{"compound": "Cu2HfTe3", "space_group": "C2/m", "system": "-3.6% uniaxial strain along [100], other dimensions held", "method": "DFT (PBEsol)", "strain energy per atom [meV/atom]": 10.26, "σ (uniaxial, tension positive) [GPa]": -3.885}
{"compound": "HfCrCN", "space_group": "No. 156", "method": "vdW-DF-C09", "remark": "not the ground state", "N(E) within ~0.2 eV of EF [states/eV per atom]": 0.353, "spin polarisation in the vicinity of the Fermi level [%]": 13.47, "maximum local spin moment [μB]": 2.127}
{"compound": "Fe3CoMnNi intermetallic", "space_group": "No. 99", "system": "with the lattice vectors of Fe3CoPdNi", "method": "DFT (PBEsol)", "calculated E_gap [eV]": 0.0}
{"compound": "ZrNi2Cd3", "space_group": "P6/mmm", "method": "PBEsol+DMFT", "largest paramagnetic-state d-shell local moment at long times [μB]": 0.091, "maximum equal-time d-shell moment [μB]": 0.960, "m*/m_band": 1.217}
{"compound": "Ag3ZrSe4", "space_group": "Pc", "method": "HSE06 hybrid DFT", "calculated E_gap [eV]": 0.0}
{"compound": "manganese germanide (Mn8Ge)", "space_group": "No. 139", "system": "-0.8% biaxial strain parallel to (001)", "method": "DFT (PBEsol)", "volume [Å^3/atom]": 11}
{"compound": "LaBiCu2O4", "space_group": "P-3m1", "method": "GAM", "average electron effective mass [m₀]": 0.96}
{"compound": "rubidium potassium zinc phosphide (Rb2K2ZnP2)", "space_group": "No. 166", "system": "+1.2% [1-100] uniaxial strain", "method": "HSE06 hybrid DFT", "unit-cell parameter c [Å]": 26.06, "volumetric mass density [g/cm³]": 2.414, "mean nearest-neighbour distance [Å]": 2.861, "shortest Zn–X distance (X in the first shell) [Å]": 2.216, "maximum distance from Zn to its first-shell neighbors [Å]": 2.216, "mean transverse strain ε_trans [%]": -0.272}